Within r²SCAN-D4//ωB97X-D3(BJ), the gas-phase ion-pair formation e⁻ + TiCl4 → TiCl3⁺ + Cl⁻ + e⁻ (remark: not checked against measurements) is found to have a thermochemical reaction threshold ΔE(0 K) of 9.25 eV.
a single adatom of Mo on Cu(100) with one quarter of its top-layer sites taken by Pd was studied in DFT (PBEsol) (remark: the same calculation in r2SCAN+rVV10 missed its lab check on metal adatoms; the added element's arrangement is assumed), where its E_ads (vs. isolated atom, negative = bound) equals -3.282 eV.
Within r²SCAN+rVV10, EtOH adsorbed on a free monolayer of MoS2, with one top S in 16 missing (not dissociated, surface concentration 0.72E14 cm-2) is found to have a slab deformation energy of 0.00 eV, an E_def(adsorbate) of 0.00 eV, an interaction energy between the distorted adsorbate and distorted surface of -0.36 eV and a non-local van der Waals contribution to the adsorption energy of -0.22 eV.
Within HSE06-D3(BJ)//r²SCAN+rVV10 with a ωB97M-V cluster correction, the etch step (*O)3Si(OH) + HF(g) + HF(g) → (*O)3SiF + HF(g) + H2O(g) (HF replacing OH, with a second HF as the proton's relay) on a-SiO2 (1.4 free OH nm⁻²) (initial coordination shell of the reacting Si: 4 O at 1.62, 1.64, 1.64 and 1.66 Å, scissile bond 1.62 Å, supercell area 1.45 nm²) (remark: not checked against measurements; one patch of a glass that a learned potential made; one site of one small amorphous model; the surface is metastable, as it has a lower form) is found to have a ΔE_ads of the co-adsorbed reactant pair (negative if favorable) of -0.86 eV.
Within rev-vdW-DF2, an adatom of Ge on free-standing monolayer 2H-WSe2 (remark: such values missed their lab check) is found to have a (0/-1) thermodynamic transition level above the valence band edge of 1.82 eV, a (0/-1) thermodynamic transition level below the conduction band edge of -0.22 eV and a (0/-1) charge transition level relative to the vacuum level of -3.49 eV.
Within r²SCAN+rVV10, Nb,N-codoped monoclinic Hf0.5Zr0.5O2 (P21/c) with Nb on 12.5% of cation sites and N on 6.25% of anion sites (fully relaxed Hf14Zr14Nb4O60N4 supercell, one special quasi-random structure) is found to have an average Bader charge per Nb atom of 2.76 e, an average Bader charge per Hf atom of 2.71 e, an average Bader charge per Zr atom of 2.67 e, an average Bader charge per O atom of -1.34 e and an average Bader charge per N atom of -1.57 e.
Within r2SCAN meta-GGA, an O atom (bonded to 1 In, 1 Ga and 2 Zn; 3.88 Å from the defect) at an O vacancy (charge +2; the missing O was bonded to 1 In, 1 Ga and 1 Zn; nearest metals In at 2.1 Å, Ga at 2.3 Å, Zn at 2.4 Å, In at 3.0 Å and In at 3.4 Å) in amorphous form of InGaZnO4 (remark: not checked against measurements; a learned potential made the glass; without the cell's charged background, about 0.2 eV higher per unit of positive charge; with the core hole its sign may differ) is found to have an initial-state O 1s binding energy relative to the average for oxygen in the defect-free film of 0.04 eV and an initial-state contribution to the O 1s binding energy shift, referenced to the same atom with no defect present of 0.13 eV.
the loss of one H atom from adsorbed CH3CH2CH2 to the Mo(110) surface, leaving CH3CHCH2* and H* was studied in harmonic transition-state theory on RPBE//rev-vdW-DF2, where its base-10 logarithm of the forward reaction rate constant in s⁻¹ at 200 °C equals 10.5, its base-10 logarithm of the forward reaction rate constant in s⁻¹ at 300 °C equals 10.9, its base-10 logarithm of the forward reaction rate constant in s⁻¹ at 400 °C equals 11.2 and its log10 k_b (s⁻¹ per site, unit coverages) at 300 °C equals 6.8.
A C atom (in CH3; bonded to 3 H, and to 3 W of the surface) of reacted Pt(MeCp)Me3 (split into C8H13Pt (on W) and CH3 (on W)) on clean (110) surface of tungsten (adsorption density 0.88 nm⁻²) was studied in RPBE ΔSCF on r²SCAN+rVV10 geometries (remark: not checked against measurements; other products may be lower), where its C 1s CLS vs. C bonded to 3 H and Pt in gaseous (CH3C5H4)Pt(CH3)3, aligned to the vacuum level by adding the adsorbate-free slab's work function equals -0.42 eV.
Within LAK on r²SCAN geometries, an O atom (bonded to 3 In; to 2 In and 1 Ga without the defect; 3.55 Å from the defect) at interstitial H (charge +1; as a hydroxyl; nearest metals In at 2.7 Å, In at 2.7 Å, In at 2.8 Å, In at 3.0 Å and In at 3.1 Å) in a-In–Ga–Zn–O with cation ratio In:Ga:Zn = 4:1:1 (remark: such values missed their lab check; a learned potential made the glass; the structure isn't a minimum in HSE06; includes a lasting rearrangement of the glass) is found to have a ¹⁷O quadrupolar coupling constant C_Q of 3.96 MHz.
Within HSE06 on r²SCAN+rVV10 geometries, a SrHfO3-based perovskite alloy with 1 Nb on the Hf sublattice and 1 N on the O sublattice per 8 formula units (most favorable arrangement found, P1 symmetry, no external stress) (remark: not checked against measurements) is found to have a calculated energy band gap of 4.4 eV.
Within r²SCAN+rVV10, MeSH adsorbed on β-Si3N4(0001) with 6.0 NH2 and 6.0 NH per nm² (not dissociated, surface concentration 0.67E14 cm-2) is found to have a closest-contact distance between adsorbate S and surface H atoms not bonded to each other of 2.87 Å, a largest adsorption-induced change in S-C bond length of 0.002 Å, a largest adsorption-induced change in C-H bond length of 0.001 Å and a largest adsorption-induced change in S-H bond length of 0.001 Å.